Simulation summary

Formula & Symmetry & System & Method & Remark & Result \\
\hline
the aqueous cleavage of the Ge-O bond of Ge(OH)3-OSiH3 (a cluster model of SiGe's oxide) by HF2⁻ & - & 1 further explicit water, etchant at 1 mol/L, associative path & LC-ωPBE-D3(BJ)/SMD//B3LYP-D4 & this method missed its lab check; with so few waters the separated reactants lie too high, so the etchant seems too reactive & reactant-complex free energy at 25 °C, referenced to the free reactants 16.7 kJ mol⁻¹; ΔG$_{TS1}$ relative to the sum of the isolated reactants (Ge–F bond making, T = 25 °C) 26.5 kJ mol⁻¹; Gibbs energy of the addition intermediate at 25 °C measured from the isolated reactants 14.1 kJ mol⁻¹; G(TS2) − G(separated reactants) for Ge–O bond breaking with H transfer at 25 °C 31.9 kJ mol⁻¹; ΔG of the product complex vs. separated reactants (25 °C) 1.8 kJ mol⁻¹ \\
Al3Sc & Pm-3m & L12 structure, in hydrostatic tension & DFT (r2SCAN) & - & stress under hydrostatic tension at 0.8% mean linear strain 2.15 GPa; stress under hydrostatic tension at 2% mean linear strain 4.97 GPa; stress under hydrostatic tension at 4% mean linear strain 8.73 GPa; stress under hydrostatic tension at 6% mean linear strain 11.5 GPa; stress under hydrostatic tension at 8% mean linear strain 13.4 GPa; stress under hydrostatic tension at 10% mean linear strain 14.6 GPa \\
amorphous In-Ga oxide (In:Ga = 1:5) & - & O atom (bonded to 2 In and 1 Ga; 3.96 Å from the defect) at interstitial H (charge -1; as H on metal; nearest metals Ga at 1.5 Å, Ga at 2.7 Å, Ga at 2.8 Å, Ga at 2.9 Å and Ga at 3.1 Å) & DFT (r2SCAN) & such values missed their lab check; a learned potential made the glass; usually not the lowest form at this charge & C_Q (e²qQ/h) of ¹⁷O -3.78 MHz; electric-field-gradient (EFG) asymmetry η 0.30 \\
I41/amd TiO$_{2}$ (anatase) as a freestanding (101) slab 6 cation layers thick & - & 2 × 1 lateral supercell, no passivation, Al_Ti ×2 and V_O ×1 per 39 Å² cell, dopants in the outermost cation plane & PBEsol on r²SCAN+rVV10 geometries & the same calculation in r2SCAN+rVV10 missed its lab check & Al segregation energy ΔE$_{seg}$ (mid-film reference, negative when energetically preferred) -0.083 eV per Al \\
wurtzite GaN & - & lithium–boron complex ($\mathrm{Li_{i}}$–$\mathrm{B_{Ga}}$), charge +1, Cs symmetry, local vibrational mode: the 5th highest of 9, in a phonon gap & DFT (r2SCAN) & - & fraction of the mode's kinetic energy localized on the defect's Li atom 0.28; mode kinetic energy fraction on N at 1.69 Å from the defect's B 0.22; mode kinetic energy fraction on N at 1.67 Å from the defect's B 0.17; mode kinetic energy fraction on N at 1.58 Å from the defect's B 0.15; kinetic energy fraction of the mode localized on the larger contributor of the 2 Ga neighbors at 2.25 Å from the defect Li 0.03; fraction of the mode's kinetic energy on a Ga atom 2.25 Å from the defect's Li atom (smaller fraction of 2 such atoms) 0.02 \\
cubic Si & Fd-3m, #227 & Ta dopant on the Si lattice site at the positive (interstitial) Frank partial, Burgers vector 1/3⟨111⟩, line along ⟨110⟩, fault plane (111), core structure: 5/7 ring, with every atom fourfold, one defect per 15.4 Å of line & HSE06 on r²SCAN geometries & the same calculation in r2SCAN missed its lab check & defect–dislocation binding energy at E$_{F}$ = E$_{V}$ + 0.19 eV, positive for attraction 2.08 eV; defect–dislocation binding energy at E$_{F}$ = E$_{V}$ + 0.8 eV, positive for attraction 2.15 eV \\
non-crystalline Ga-Zn oxide of metal composition Ga:Zn = 2:1 & - & Ga atom (bonded to 5 O; 3.66 Å from the defect) at interstitial H (charge -1; as H on metal; nearest metals Ga at 1.6 Å, Ga at 2.0 Å, Ga at 2.5 Å, Ga at 3.1 Å and Zn at 3.4 Å) & DFT (r2SCAN) & such values missed their lab check; a learned potential made the glass; usually not the lowest form at this charge; the sign means little, as η is near 1 & ⁷¹Ga NMR quadrupolar coupling parameter C_Q -17.6 MHz; electric-field-gradient (EFG) asymmetry η 0.90 \\
cubic intermetallic Nb$_{3}$Al & Pm-3n, #223 & isolated [111] wire in vacuum, 0.45 nm in diameter,, 8 atoms per unit cell, composition Al$_{2}$Nb$_{6}$ & PBEsol on rescaled r²SCAN geometries & not checked against measurements; partly reconstructed from the ideal cut & E − E$_{bulk}$ per atom at 0 K 2.418 eV atom⁻¹; excess energy normalized by the nominal surface area at 0 K 2.49 J/m² \\
MgAl2O4 spinel & Fd-3m & Be on Mg's site & DD-RSH-CAM & - & lowest stable charge state q 0.00 e \\
W at the coincidence interface of Rh(111) with TiN(001) & - & substituting on the most open Rh site, one solute atom per 1.00 nm², matched at 16:11 surface cells, rotated by 4.3°, TiN strained by 2.4% and -0.8% & DFT (r2SCAN) & not checked against measurements; an idealized interface, with no sites tried inside the TiN & impurity segregation energy with respect to the substitutional position in bulk Rh (negative = attractive) -0.07 eV \\
amorphous In-Ga-Zn oxide (In:Ga:Zn = 2:1:1) & - & In atom (neighbours O at 2.07, 2.09, 2.15, 2.17 and 2.24 Å; nearest metal Ga at 3.14 Å; 3.64 Å from the defect) at an O vacancy (charge +2; the missing O was bonded to 2 Ga and 1 Zn; nearest metals Ga at 1.8 Å, Zn at 1.9 Å, Ga at 2.7 Å, Ga at 2.7 Å and Ga at 3.4 Å) & LAK ΔSCF on r²SCAN geometries & not checked against measurements; a learned potential made the glass; without the cell's charged background, about 0.2 eV higher per unit of positive charge & In 3d core-level shift (CLS) from the mean In binding energy in the pristine film 0.18 eV \\
magnesium interstitial in amorphous Na$_{2}$Si$_{2}$O$_{5}$ & - & midgap Fermi level & DFT (r2SCAN) & not checked against measurements; a learned potential made the glass & charge state with the lowest formation energy 2 e \\
cubic BN(111) surface & F-43m, #216 & stepped cleavage, slab 18.8 Å thick, in-plane lattice vectors of 5.11 and 5.11 Å at 60° to each other, nitrogen atom 0.27 Å deeper than the top atom of one face & DFT (r2SCAN) & may depend on the slab's thickness; the slab has begun to turn into another phase & net Bader charge -2.30 e; minimum N-B distance 1.528 Å \\
ferroelectric orthorhombic HfO$_{2}$ (space group Pca21) with 3.12% of the anion sites occupied by N and 3.12% by H & - & zero stress, Hf$_{32}$O$_{60}$N$_{2}$H$_{2}$ supercell, homogeneous switching via Pbcm with O atoms crossing the cation planes & DFT (LDA) & the same calculation in r2SCAN+rVV10 missed its lab check; real films switch at far lower fields & homogeneous-switching coercive field from the path's steepest slope, forward 20.4 MV/cm; intrinsic coercive field from max. dE/dP along the path, backward switching 19.9 MV/cm \\
Si-doped GaAlAs$_{2}$ (P-4m2, 1.56% of As sites substituted, 3.4×10²⁰ cm⁻³) & - & periodically doped ordered alloy, neutral impurities, r2SCAN cell parameters from before doping, excluding SOC & DFT (r2SCAN) & not checked against measurements & Γ-valley energy relative to the conduction band minimum in the undoped host 0.074 eV; doping shift ΔE$_{Γ}$ − ΔE$_{c}$ of the CB valley at Γ relative to the band edge 0.007 eV; energy of the conduction-band valley at fractional position 0.94 along the Γ→M line relative to the conduction-band minimum, undoped host 0.304 eV; change on doping in the energy of the conduction valley at 0.94 of the way from Γ to M relative to the band edge -0.008 eV \\
a-WO$_{3}$ & - & reaction W-O + H2 → W-H + H-O of one molecule with one W-O bond, attack on W bonded to 5 O, cleaving one typical 2.02 Å bond to O that bridges 2 W at 170° & PBE0-D3(BJ) on r²SCAN+rVV10 geometries & a learned potential made the glass; its cells are open ones, with large voids & theoretical zone-center band gap of the bare supercell before adding the molecule 4.34 eV; theoretical cell bandgap at the Γ point with the molecule adjacent, prior to reaction 4.34 eV \\
monoclinic HfO2 & P21/c & Ba on Hf's site next to Ta on Hf's site, charge -1, atom: O with 1 Ta at 1.93 Å, 1 Hf at 1.97 Å, 1 O at 2.32 Å and 1 Ba at 2.36 Å, 1.9 Å from the defect & PBEsol ΔSCF on r²SCAN geometries & such values missed their lab check & O 1s XPS chemical shift vs. the equivalent site in the defect-free crystal -0.21 eV; ΔE$_{B}$(O 1s) relative to the perfect-crystal O site average -0.45 eV \\
CH$_{2}$OH on Ru(0001) with 11.8 preadsorbed O atoms per nm² & - & lateral cell area: 1.02 nm² & rev-vdW-DF2 & - & net adsorbate charge (Bader partitioning of the electron density) 0.08 e; ΔWF on adsorption -0.26 eV; wavenumber of the stiffest harmonic adsorbate mode 3548 1/cm \\
rupture of the Si-B bond between SiF$_{3}$ and BH$_{3}$ in the monoanionic boron-doped silicon cluster by the OH⁻ anion in water & - & 3 added explicit waters, c(etchant) = 1 mol/L, along the associative path & DLPNO-CCSD(T)/CBS//B3LYP-D4 plus ωB97M-V/SMD solvation & this method missed its lab check; continuum solvation is poor at so high a charge & relative Gibbs energy of intermediate 3 (adduct, 25 °C, separated reactants = 0) 6.1 kJ mol⁻¹; ΔG of the product complex vs. separated reactants (25 °C) -113.2 kJ mol⁻¹ \\
non-crystalline Al$_{2}$O$_{3}$ layer over a non-crystalline InGaZn$_{4}$O$_{7}$ underlayer & - & added Mg atom (bonded to 5 O at 1.95 to 2.17 Å; 2.3 Å into the amorphous InGaZn4O7 from the interface) at Mg on Zn's site with added H (charge +1; 2.2 Å into the amorphous InGaZn4O7 from the interface) in a stack & PBEsol ΔSCF on HSE06 geometries & atoms' shifts narrowly missed their lab check; one small model of the interface & Mg 2p core-level binding energy referenced to the a-InGaZn$_{4}$O$_{7}$ VBM (calibrated against one experimental line) 47.93 eV \\
Pca2₁ Hf$_{0.5}$Zr$_{0.5}$O$_{2}$ with 12.5% Pr on cation sites, compensated by vacancies on 3.12% of O sites & - & 0 GPa, Hf$_{14}$Zr$_{14}$Pr$_{4}$O$_{62}$ quasirandom supercell, single configuration & r²SCAN+rVV10 & not checked against measurements & Hill-averaged bulk modulus 197 GPa; G$_{VRH}$ 86 GPa \\
atomic N adsorbed on 4H-SiC(000-1), with one H on each top C atom & - & surface concentration 1.02E14 cm-2 & HSE06-D3//r²SCAN+rVV10 & not checked against measurements; a bond of the surface opens & adsorption energy, negative when adsorption is favourable -2.23 eV; adsorption energy relative to ½ N$_{2}$ 2.68 eV \\
HfZrO4 & Pc & W on Hf's site, polar orthorhombic phase, Hf and Zr in alternate (001) planes, charge +1, spin 1/2, about C1 symmetry, nucleus: W with 7 O at 1.93 to 2.21 Å, part of the defect and with the most spin & r²SCAN on HSE06 geometries & - & local spin population from Voronoi analysis 0.732 electrons \\
a-InGaZnO (In:Ga:Zn = 1:3:6) & - & Zn atom (bonded to 3 O at 1.85 to 1.90 Å), pristine, quenched model 8 & HSE06 on r²SCAN geometries & such values missed their lab check; a learned potential made the glass & ⁶⁷Zn C_Q 59.7 MHz \\
the first transition state in the aqueous cleavage of the Sn-N bond of SnF3-NHSn(OH)3 (a cluster model of the oxidised surface of a nitride of Sn) by H3PO4 & - & 3 further explicit waters, etchant at 1 mol/L, a path on which the metal first binds the new group; at this point: Sn-O forms & ωB97M-V/SMD//B3LYP-D4 & - & Wiberg bond index of the Sn–N bond to the leaving group 0.58; central Sn atomic charge (IAO) 2.06 e; leaving-nitrogen IAO charge -0.94 e; Sn-O Wiberg bond order (forming bond) 0.05 \\
SiO$_{2}$ on (001)-oriented Si & - & Si atom (bonded to 3 Si at 2.35 to 2.45 Å; 0.0 Å from the defect's centre; 0.5 Å into the Si from the interface) at a Si dangling bond (backed by three Si) (charge -1; 0.5 Å into the Si from the interface) in a stack & HSE06 ΔSCF & atoms' shifts narrowly missed their lab check; one small model of the interface; the frozen core made Si's shifts 12% too large in test molecules & Si 2p BE shift (zero at the mean line inside defect-free Si) -1.43 eV \\
Si vacancy–H complex near the HfO$_{2}$/Si(001) interface & - & 3.1 Å deep in Si, interface 1, top HfO$_{2}$/Si(001) interface & DFT (r2SCAN) & one site in one model; a metastable level in HSE06; the same calculation in HSE06 missed its lab check & trap energy E$_{T}$ − E$_{V}$ for the 0/-1 transition, referenced to the Si valence band 0.54 eV \\
WSi2 & I4/mmm & interstitial N, under 1 bar of N2, if no compound forms & RPBE on rescaled r²SCAN geometries & not checked against measurements & common logarithm of the equilibrium N-to-host atom ratio in solid solution at 100 °C -48.6; common logarithm of the equilibrium N-to-host atom ratio in solid solution at 400 °C -29.0; common logarithm of the equilibrium N-to-host atom ratio in solid solution at 800 °C -19.8 \\
iridium interstitial in amorphous SrTiO$_{3}$ & - & +1 charge state, average over supercells & PBEsol on r²SCAN geometries & not checked against measurements; a learned potential made the glass & E$_{m}$ for migration 10 Å away from the lowest-energy site 3.13 eV \\
tetragonal HfSiO$_{4}$ & I4$_{1}$/amd, #141 & vanadium substitutional on hafnium, overall spin moment 2 μB when the defect charge is -1, 3 μB when it is -2 & DD-r²SCAN & - & (-/2-) CTL above the VBM 5.68 eV; (-/2-) CTL below the CBM 2.90 eV \\
OH-terminated α-cristobalite SiO$_{2}$(101) with 4.9 OH nm⁻² as single silanols & - & reaction Mg-O-H* + SiCl4 → Mg-O-SiCl3* + HCl (next cycle's ligand exchange; following O-H* + MgCp2 → O-Mg(C5H5)* + CpH and then O-Mg(C5H5)* + H2O → O-Mg(OH)* + CpH; the grafted Mg is bonded to two O and one OH of the surface), lateral cell size 1.63 nm² & rev-vdW-DF2//r²SCAN+rVV10 & r2SCAN+rVV10 missed its lab check on barriers; a higher saddle may lie on the way; the starting surface has a lower form & largest minimum-to-saddle energy rise 0.37 eV; relative energy of the TS (separated reactants = 0) -0.92 eV; E$_{a}$,rev from an intermediate 0.17 eV; overall barrier E$_{b}$ (biggest climb from any state to a downstream state, up to and including desorption) 0.65 eV \\
a Si vacancy with added 2 H near the interface of SiO2 on Si0.75Ge0.25(001) strained to Si & - & 0.9 Å into the Si0.75Ge0.25 from interface 1 & DFT (r2SCAN) & one site in one model; the defect moves or rebonds away from this site; includes a wider rearrangement of the stack; not checked against measurements & binding energy of 2 H relative to free atoms (positive = bound), in charge state 0 before and after 5.63 eV; E$_{bind}$ (positive = bound) referenced to 2 H atoms in vacuum, E$_{F}$ = E$_{V}$ of Si$_{0.75}$Ge$_{0.25}$ 5.63 eV; binding energy w.r.t. 2 gas-phase H atoms (positive when bound), mid-gap Fermi level of Si$_{0.75}$Ge$_{0.25}$ 5.63 eV; E$_{bind}$ (positive = bound) referenced to 2 H atoms in vacuum, E$_{F}$ = E$_{C}$ of Si$_{0.75}$Ge$_{0.25}$ 5.51 eV \\